crystal  symmetry  system  functional  remark  result
intermetallic FePd2PtNi4  No. 99  +2.25% uniaxial strain along [001], other dimensions held  r²SCAN  -  D(E) averaged from about 0.2 eV below to about 0.2 eV above EF 0.983 states/eV per atom; spin polarisation near the Fermi level -68.48 %; largest local spin magnetic moment μ_spin 3.279 Bohr magnetons; strain-induced change in total energy 5.202 meV per atom; uniaxial tensile stress (negative in compression) 5.752 GPa
tantalum hafnium nitride Ta3Hf2N5  No. 38  -  r²SCAN  -  D(E) averaged from about 0.2 eV below to about 0.2 eV above EF 0.464 states/eV per atom
In4C3N  No. 221  -  LDA  -  D(E) averaged from about 0.2 eV below to about 0.2 eV above EF 0.541 states/eV per atom
titanium niobium oxide TiNbO4  No. 65  -3% biaxial strain in the (100) plane  GGA-PBEsol  -  D(E) averaged from about 0.2 eV below to about 0.2 eV above EF 0.487 states/eV per atom; strain-induced change in total energy 39.90 meV per atom; ⟨σ∥⟩ (tension positive) -20.69 GPa
niobium phosphide NbP  No. 187  -  r²SCAN  -  D(E) averaged from about 0.2 eV below to about 0.2 eV above EF 0.204 states/eV per atom
hafnium vanadium oxide HfV2O6  No. 21  -3% biaxial strain in the (100) plane, other dimensions held  vdW-DF-C09  -  D(E) averaged from about 0.2 eV below to about 0.2 eV above EF 0.258 states/eV per atom; spin polarisation near the Fermi level 85.89 %; largest local spin magnetic moment μ_spin 0.903 Bohr magnetons
intermetallic VPtNi  No. 15  +2.4% biaxial strain in the (001) plane  GGA-PBEsol  -  D(E) averaged from about 0.2 eV below to about 0.2 eV above EF 0.789 states/eV per atom; strain-induced change in total energy 21.43 meV per atom; ⟨σ∥⟩ (tension positive) 10.83 GPa
tantalum titanium carbide Ta2TiC3  No. 71  -1.5% biaxial strain in the (010) plane  revPBE  -  D(E) averaged from about 0.2 eV below to about 0.2 eV above EF 0.298 states/eV per atom
zirconium sulfide ZrS  No. 129  -1.5% biaxial strain in the (001) plane  revPBE  -  D(E) averaged from about 0.2 eV below to about 0.2 eV above EF 0.731 states/eV per atom; strain-induced change in total energy 6.970 meV per atom; ⟨σ∥⟩ (tension positive) -3.604 GPa
intermetallic Mo2Ni  No. 164  -  r²SCAN  -  D(E) averaged from about 0.2 eV below to about 0.2 eV above EF 1.060 states/eV per atom; Fermi-surface average of vF 3.778 10⁵ m/s
strontium hafnium niobium oxide Sr2HfNbO6  No. 123  +0.75% uniaxial strain along [001]  GGA-PBE  -  D(E) averaged from about 0.2 eV below to about 0.2 eV above EF 0.278 states/eV per atom; strain-induced change in total energy 0.653 meV per atom; uniaxial tensile stress (negative in compression) 2.234 GPa
In  No. 220  -2% biaxial strain in the (001) plane  WC  doubtful: the k-mesh, or the interpolation on it, may be too coarse  D(E) averaged from about 0.2 eV below to about 0.2 eV above EF 0.510 states/eV per atom